amorphous HfO2 with 6.7 OH per 100 Å² of surface, reaction O-H* + Hf(NEtMe)4 → O-Hf(NEtMe)3* + HNEtMe (Hf(NEtMe)4 = tetrakis(ethylmethylamido)hafnium) at a full inhibitor layer of ethanol (bound by EtOH + OH* → C2H5O* + H2O; 5.9 per nm²), 1.19 nm² supercell, gas pressure 10 Pa
functional: transition-state theory on ωB97M-V//r2SCAN+rVV10
remark: not checked against measurements; a lower path may exist; crowded by its periodic images; from a constrained structure, not a true saddle; one patch of a glass that a learned potential made; the final products' energy is unknown; with estimated vibrations
log10 of the net rate per site in s⁻¹ at 150 °C, ignoring competing reactions: -54.8
log10 of the net rate per site in s⁻¹ at 250 °C, ignoring competing reactions: -45.7
log10 of the net rate per site in s⁻¹ at 350 °C, ignoring competing reactions: -39.5